Computed values

Al3Zr (I4/mmm) (0.2 at.% excess Al, D023 structure) was studied in r2SCAN + transition-state theory with r2SCAN vibrations (remark: this method missed its lab check on diffusion in compounds; a lower path may exist), where its Ea of Zr net-transport diffusivity (not tracer) at 300 °C, ⊥ c equals 3.60 eV, its log10 D of Zr (D in cm²/s, net transport, not tracer) at 100 °C, perpendicular to the c axis equals -50.9, its log10 D of Zr (D in cm²/s, net transport, not tracer) at 300 °C, perpendicular to the c axis equals -34.3, its log10 D of Zr (D in cm²/s, net transport, not tracer) at 400 °C, perpendicular to the c axis equals -29.6, its D0 of Zr for net transport (not tracer), ⟂ c equals 0.002 cm²/s and its Va of basal-plane D_Zr (net-transport diffusivity, not tracer) equals 0.73 atomic volumes.
The reaction OH(surface) + HF(g) → F(surface) + H2O(g) on hydroxylated anatase TiO2(001) with a terminal OH coverage of 4.7 per nm², in which 4.7 OH per nm² have been replaced by F (1.28 nm² cell) was studied in RPBE//r2SCAN+rVV10 (remark: not checked against measurements), where its average ΔE of reaction over the coverage range from zero to the present coverage equals -0.46 eV and its interval-averaged reaction energy (coverage from 3.1/nm² to the current coverage) equals -0.36 eV.
Within HSE06 (partly with r2SCAN force constants) + T-matrix and Boltzmann transport, a Sb dopant on a Sn site in rutile O2Sn (charge +1, no free-carrier scattering, 1e20 defects/cm³) (remark: the same calculation in r2SCAN missed its lab check on dopants that give free carriers; the defect's scattering is probably a little low) is found to have a lattice thermal conductivity perpendicular to the c axis at room temperature of 39.2 W/m-K and a lattice thermal conductivity along the c axis at room temperature of 58.7 W/m-K.
Within PBE0-D3(BJ)//ωB97X-D3(BJ), the gas-phase dissociative ionization e⁻ + TMDSO → (CH3)2SiHOSiH(CH2)CH3⁺ (rearranged) + H + 2 e⁻ (parent molecule: 1,1,3,3-tetramethyldisiloxane) (remark: not checked against measurements) is found to have a thermochemical threshold Eth(0 K) of 9.67 eV.
Within DFT-r2SCAN, an O atom (bonded to 2 In, 1 Ga and 1 Zn; 3.91 Å from the defect) at an O vacancy holding one H (charge +1; as H on metal; the missing O was bonded to 1 In, 1 Ga and 1 Zn; nearest metals In at 1.9 Å, Ga at 2.3 Å, Zn at 2.4 Å, In at 2.8 Å and In at 3.4 Å) in amorphous InGaZnO4 (remark: not checked against measurements; a learned potential made the glass; without the cell's charged background, about 0.2 eV higher per unit of positive charge; with the core hole its sign may differ) is found to have an initial-state contribution to the O 1s binding energy shift from the average over O atoms in the defect-free film of 0.60 eV and an initial-state O 1s core-level binding energy shift relative to the same atom in the defect-free structure of 0.01 eV.
Within rev-vdW-DF2, the reaction Ru(EtCp)(dmpd)* + O* → Ru(CH3C(CH)CHC(CH2)CH3)(EtCp)* + OH* on Ru(0001) precovered with 5.0 O per nm² (1.59 nm² cell, dmpd: 2,4-dimethylpentadienyl) is found to have a transition-state C–H bond length for the bond being broken of 1.53 Å, a forming H-O bond distance at the TS of 1.27 Å, an abs(ν_imag) at the TS, rigid slab of 1346 cm-1, a q_Bader(ads) at the TS of -0.45 e and a ZPVE correction to the forward barrier height of -0.17 eV.
An ordered monolayer of the amine C12H27N (R-NH2 → RNH2*, R = dodecyl) on clean Mo(110) single-crystal surface (3.58 molecules per nm², 1 per cell) was studied in rev-vdW-DF2 (remark: this kind of calculation missed its lab check), where its monolayer thickness (top atom of the uncoated surface to top atom of the molecules, excluding H) equals 11.9 Å.
Within r2SCAN+rVV10, B-doped layered hexagonal GaN (2.08% of cation sites, layers held flat) (stress-free, one quasi-random Ga47BN48 cell) is found to have a cell volume per cation of 22.19 Å³ and a c/a axial ratio of 1.457.
Within binary-encounter-Bethe (BEB) theory on Hartree-Fock orbitals with an ωB97M-V threshold, gaseous Ge(GeH3)Cl3 (name: trichloro(germyl)germane) (remark: not checked against measurements) is found to have a maximum total ionisation cross section by electron impact of 16.1 Å² and an electron impact energy at maximum σ_ion of 67 eV.
The reaction N-H* + WF6 → N-WF5* + HF (first ligand exchange) on β-Si3N4(0001) with 6.0 NH2 and 6.0 NH per nm² (1.50 nm² cell) was studied in ωB97M-V//r2SCAN+rVV10 (remark: not checked against measurements; other bonds change too), where its precursor-state adsorption energy before reaction (negative = bound) equals -1.00 eV, its reaction energy with both reactants and products at infinite separation equals -0.69 eV, its energy change from separated reactants to products still adsorbed on the surface equals -0.66 eV and its energy of desorption of the gaseous product equals -0.04 eV.
Interstitial P in alpha-Al2O3 (R-3c) (in the growth that favours it most, with chemical potentials relative to the elements of 0 eV for P) was studied in r2SCAN with HSE06 band edges (remark: a lower state may be missing; not converged with the cell's size; an unsure finite-size correction; not checked against measurements), where its formation energy (charge +5, Fermi level at VBM) equals -8.35 eV, its formation energy (charge +4, Fermi level at VBM) equals -6.91 eV, its formation energy (charge +3, Fermi level at VBM) equals -4.63 eV and its defect formation energy E^f for a mid-gap Fermi level equals 7.53 eV.
Within B3LYP-D4/C-PCM, the fifth transition state in the aqueous cleavage of the Si-N bond of Si(OH)3-N(SiH3)2 (a cluster model of silicon nitride) by HF with H3PO4 (3 further explicit waters, etchant at 1 mol/L, its parts already together, associative path; at this point: Si-N breaks) is found to have a r(Si–N_leaving) of 2.367 Å and an abs(ν_imag) of 203 cm-1.